compound & space group & case & functional & remark & result \\
\hline
rhombohedral CuPd & R-3m & P = 9 GPa & DFT-r2SCAN & - & reflectance at 589 nm 66.19 %; refractive index at 589 nm 2.154; extinction coefficient at 589 nm 3.942; refractive index at 193 nm 1.125; extinction coefficient at 193 nm 1.670 \\
tetragonal CuV₅ & P4/mmm & - & DFT-r2SCAN & - & density of states within about 0.2 eV of the Fermi level 1.252 states/eV per atom \\
FeAlGe & Pnma & - & DFT-r2SCAN & - & formation energy -0.02 eV/atom \\
monoclinic ZnAg₂SiO₄ & Pc & ε_biax = +0.8% in the (001) plane & DFT-r2SCAN & doubtful & hole mass (harmonic mean over directions) 3.355 m_e \\
orthorhombic CuAu₃ & Pmmn & - & DFT-PBEsol & - & density of states within about 0.2 eV of the Fermi level 0.293 states/eV per atom; energy relative to the Pm-3m structure 12.78 meV/atom \\
cubic MoKCs₂Br₆ & Fm-3m & - & DFT-PBEsol & - & magnetic moment 0.30 μB/atom \\
monoclinic Al₄CoTa₂ & Cm & - & DFT-PBEsol & - & density of states within about 0.2 eV of the Fermi level 0.533 states/eV per atom; spin polarisation near the Fermi level -4.34 %; largest spin moment on one atom 0.322 μB \\
Pb4Sb6S13 & P1 & at 1.5 GPa & SG4 & - & hole mass (harmonic mean over directions) 1.113 m_e \\
orthorhombic aluminum monoxide & Imm2 & lattice parameters set to GaO values & CHGNet 0.3.0 (machine-learned potential) & - & shear modulus (Hill average) 18.34 GPa; Young's modulus (Hill average) 51.22 GPa; Poisson's ratio (Hill average) 0.396; longitudinal speed of sound in a polycrystal 6.893 km/s; transverse speed of sound in a polycrystal 2.857 km/s; elastic Debye temperature 382.9 K \\
α-CrSr₂O₄ & - & two-up, one-down spin sequence & DFT-PBEsol & - & magnetic moment 0.06 μB/atom \\
tetragonal Ga₃ZnIr₄Ca₂ & P-4m2 & - & DFT-PBEsol & without LO-TO splitting & highest zone-center phonon 267 cm-1 \\
orthorhombic NiFeTa₃ & Cmme & - & DFT-HSE06 & - & density of states within about 0.4 eV of the Fermi level 0.600 states/eV per atom; spin polarisation near the Fermi level -12.23 %; largest spin moment on one atom 2.842 μB \\